Computed values

At the HSE06 level, a neutral Hf vacancy (site 1 of 2) in Hf2Zr2MoC5 (R3m) (30-atom cell) (remark: doubtful: the cells may differ in a second way, such as a distortion that only some of them made, so their differences needn't come from the stated change) shows a N(E) within ~0.4 eV of EF of 0.297 states/eV per atom.
At the PBEsol level, Ta5Ga2C3 (R-3m) shows a N(E) within ~0.4 eV of EF of 0.279 states/eV per atom, a G_VRH of 144.4 GPa, a polycrystalline Young's modulus (Hill) of 358.5 GPa, a C11 of 420.8 GPa, a C12 of 126.8 GPa and a C13 of 157.3 GPa.
According to HISS, Lu at the Y position in MgY2Sn9 (P4/mmm) (1 in 4) has a N(E) within ~0.4 eV of EF of 0.383 states/eV per atom.
At the r2SCAN level, Cu3Ag3Sn2 (Pmm2) shows a N(E) within ~0.4 eV of EF of 0.250 states/eV per atom.
At the r2SCAN level, Sn at the Ti position in Cu3Au-type TiPt3 (25% Sn) shows a N(E) within ~0.4 eV of EF of 0.447 states/eV per atom.
At the LDA level, MgZnSn (Cmc21) (remark: doubtful) shows a N(E) within ~0.4 eV of EF of 0.267 states/eV per atom.
At the HSE06 level, Ba2CuGa3Al4 (P-4m2) shows a N(E) within ~0.4 eV of EF of 0.289 states/eV per atom.
According to HSE06, In at the Si position (site 2 of 2) in Pd2Si (P31m) (1 in 9) has a N(E) within ~0.4 eV of EF of 0.202 states/eV per atom.
According to r2SCAN, Co2Au10In3Sn (Cm) has a N(E) within ~0.4 eV of EF of 0.327 states/eV per atom, an electron spin polarization in an energy window around EF of -11.37 % and a highest spin moment of any atom of 1.984 μB.
At the rev-vdW-DF2 level, Ir at the Pt position in RhPt3Al4 (R3) (1 in 12) shows a N(E) within ~0.4 eV of EF of 0.428 states/eV per atom.
According to PBEsol, neutral interstitial C in fcc Al (27-atom cell) (remark: doubtful: the k-mesh, or the interpolation on it, may be too coarse) has a N(E) within ~0.4 eV of EF of 0.382 states/eV per atom.
At the BEEF-vdW level, Ti5Te4 (I4/m) shows a N(E) within ~0.4 eV of EF of 0.932 states/eV per atom.